First-principles data

[Au(C₃H₄N₂)(H₂O)]⁺ cation in water, linear, singlet, ligand bound by 1 ring N, protonated at ring N; ligand, in any protonation state: pyrazole by ωB97M-V/SMD//B3LYP-D4 with no outer waters -> intrinsic atomic orbital partial charge on gold 0.55 e, intrinsic atomic orbital charge on the pyrazole ligand 0.27 e, sum of IAO atomic charges over the coordinated water molecule 0.18 e, net atomic charge of the most positive H from IAO population analysis 0.455 e
Au(SO₃)₂³⁻ ion in water solution, linear, singlet, ligand bound by 2 S; ligand, in any protonation state: sulfite by ωB97M-V/SMD//B3LYP-D4 with no outer waters -> intrinsic atomic orbital partial charge on gold 0.12 e, ⟨q_IAO(SO₃)⟩ per ligand -1.56 e
aqueous [Au(OH)2(H2O)2]⁺, square planar, singlet by ωB97M-V/SMD//B3LYP-D4 with no outer waters -> intrinsic atomic orbital partial charge on gold 1.49 e, ⟨q_IAO⟩ of the OH ligands -0.46 e, mean q_IAO per H₂O ligand 0.22 e, net atomic charge of the most positive H from IAO population analysis 0.462 e
aqueous [AuCl2(OH)(H2O)], square planar, singlet by ωB97M-V/SMD//B3LYP-D4 with no outer waters -> intrinsic atomic orbital partial charge on gold 1.30 e, mean q_IAO per Cl ligand -0.53 e, intrinsic atomic orbital (IAO) charge of the hydroxo ligand -0.45 e, sum of IAO atomic charges over the coordinated water molecule 0.21 e, net atomic charge of the most positive H from IAO population analysis 0.459 e